{"compound": "TiPtSi", "space_group": "F-43m", "system": "-2.4% biaxial strain in the (001) plane, other dimensions held", "method": "r2SCAN meta-GGA", "energy difference ΔE with respect to the unstrained lattice [meV atom⁻¹]": 26.06, "mean in-plane normal stress in the tension-positive convention [GPa]": -10.69}
{"compound": "La₂RuCuSb₄", "space_group": "P-4m2", "system": "+0.5% biaxial strain in the (100) plane", "method": "MACE-MPA-0 (machine-learned potential)", "energy difference ΔE with respect to the unstrained lattice [meV atom⁻¹]": 0.344, "mean in-plane normal stress in the tension-positive convention [GPa]": 0.431}
{"compound": "TaNb₄N₅", "space_group": "P-6m2", "system": "+1% uniaxial strain along [11-20]", "method": "r2SCAN meta-GGA", "energy difference ΔE with respect to the unstrained lattice [meV atom⁻¹]": 1.583, "axial stress under uniaxial loading (tensile positive) [GPa]": 4.985}
{"compound": "CsRbSiBrI₅", "space_group": "Imm2", "system": "+1.6% biaxial strain in the (001) plane", "method": "SevenNet-0 (machine-learned potential)", "energy difference ΔE with respect to the unstrained lattice [meV atom⁻¹]": 0.614, "mean in-plane normal stress in the tension-positive convention [GPa]": 0.137}
{"compound": "wurtzite magnesium telluride", "space_group": "P6₃mc", "system": "+3% biaxial strain in the (10-10) plane", "method": "PET-OMAD-S+D3(BJ) (machine-learned potential)", "energy difference ΔE with respect to the unstrained lattice [meV atom⁻¹]": 8.987, "mean in-plane normal stress in the tension-positive convention [GPa]": 1.539}
{"compound": "Fe₂Pt₂PdNi₃", "space_group": "Pmm2", "system": "-3% uniaxial strain along [001]", "method": "EAM (force field)", "energy difference ΔE with respect to the unstrained lattice [meV atom⁻¹]": 2.609, "axial stress under uniaxial loading (tensile positive) [GPa]": -2.094}
{"compound": "Hf₂SnSiO₈", "space_group": "I-4m2", "system": "-2.4% uniaxial strain along [110]", "method": "DFT (PBE)", "energy difference ΔE with respect to the unstrained lattice [meV atom⁻¹]": 2.785, "axial stress under uniaxial loading (tensile positive) [GPa]": -2.948}
{"compound": "cubic STO", "space_group": "Pm-3m", "system": "-2.4% biaxial strain in the (110) plane", "method": "rigid-ion Morse (force field)", "energy difference ΔE with respect to the unstrained lattice [meV atom⁻¹]": 16.26, "mean in-plane normal stress in the tension-positive convention [GPa]": -9.324}